We ran DFT (r2SCAN) on substitutional Cu on the Ru site in amorphous Ru50Zr50 (averaged over sites) (remark: a learned potential made the glass) and found that its Bader charge of Cu is -0.87 e, its Bader volume of Cu is 17.1 Å³, its local moment on the Cu atom is 0.0 μ_B and its shortest interatomic distance from Cu is 2.66 angstrom.
We ran DFT (r2SCAN) on Cu substituting for Ir at the (110) antiphase boundary in IrAl [Pm-3m, no. 221] (displacement vector 1/2[1-11], after lateral displacement from the ideal structure) and found that its net atomic charge of Cu from Bader analysis, site nearest the fault plane is -0.51 e, its distance between copper and its closest atom, for Cu on the site nearest the fault plane is 2.574 angstrom, its Bader charge of Cu far from the fault is -0.70 e, its d_NN(Cu) far from the fault is 2.551 angstrom and its defect relaxation volume away from the fault, in the bulk-like region is -1.1 Å³.
We ran DFT (r2SCAN) on an extra Cu atom in borosilicate glass with four B to 15 Si (charge +1, mean over cells' lowest sites) (remark: the glass is a bond-switching model) and found that its Bader charge of Cu is 0.74 e and its total spin magnetic moment is 0 μ_B.
When substitutional Cu on the Zr site in amorphous Ni50Zr50 (averaged over sites) is calculated with DFT (r2SCAN) (remark: a learned potential made the glass), the Bader charge of Cu is -0.51 e, the Bader volume of Cu is 15.9 Å³, the local moment on the Cu atom is 0.0 μ_B and the shortest interatomic distance from Cu is 2.52 angstrom.